ZnLaPO (P4/nmm, No. 129), aluminum-for-zinc substitution (AlZn) by hybrid DFT (HSE06) (remark: further charges may be stable) → transition level above valence band (+1/0) 1.43 eV, transition level below conduction band (+1/0) 0.00 eV